Al<sub>2</sub>Ga<sub>4</sub>Ir<sub>2</sub>Co<sub>3</sub> (No. 164), (01-11)-oriented surface, spin-unpolarized by GGA-PBEsol -> work function 4.64 eV
Rh<sub>2</sub>Lu<sub>2</sub>CaGeSi<sub>2</sub> (No. 36), (010)-oriented surface by r²SCAN -> work function 3.00 eV
ZnMg<sub>2</sub> (No. 72), (310)-oriented surface by r²SCAN -> work function 3.79 eV
Ni2HfGa (Fm-3m), (111) surface, no spin by r²SCAN -> work function 4.87 eV